Calculated properties

With HSE06-D3(BJ)//r²SCAN+rVV10, we obtain for the reaction Ga* + NH3(g) → Ga(NH3)* at a top Ga atom (originally bonded to 5 F) on amorphous GaF3 (periodic surface cell, 1.39 nm² in area) (remark: not checked against measurements; one site of one small amorphous model) a reaction energy of the ligand's uptake of -1.55 eV.